First-principles data

Q: What does r2SCAN+D4 give for AgBiS2 [R-3m]?
A: The mass density is 7.22 g/cm^3 and the energy relative to competing phases is 0 meV atom⁻¹.
In the lab, AgBiS2 (matildite, P-3m1) shows a density of 6.99 g/cm³ (calculated from X-ray cell).

Q: What does the study of adsorption in HSE06 (starting from r2SCAN+rVV10's structures) give for a (0 1 0) slab of monoclinic Ag2HgSiTeS3 [Cm]?
A: The HSE06 adsorption energy of CO is -0.25 eV.

Task: estimate the r2SCAN0 result for monoclinic Ba15CaHf16O48 [Cm].
Answer: E_f -3.69 eV per atom

Task: estimate the DFT (r2SCAN) result for a (2 1 0) slab of cubic Co3CuN [Pm-3m].
Answer: surface energy per unit area 1.98 J/m^2

Q: What does DFT (r2SCAN) give for the (101) surface of Na2BaSnS4 [I-42m] (remark: perhaps lowered by a distortion)?
A: The surface energy per unit area is 0.47 J/m^2.

Task: estimate the RPBE result for a (0 1 0) slab of orthorhombic Nb5B6 [Cmmm].
Answer: O adsorption energy (RPBE) -1.822 eV

Task: estimate the DFT (r2SCAN) result for Nb6Si5 [Ibam].
Answer: mass density 6.71 g/cm^3, energy relative to competing phases 52 meV atom⁻¹, cohesive energy (E_coh) 6.26 eV per atom and electronic density of states at the Fermi level N(E_F) 0.51 per eV per atom

Task: estimate the DFT (r2SCAN) result for the (310) surface of ZrNi4Ge2 [P42/mnm] (no spin).
Answer: vacuum work function 4.35 eV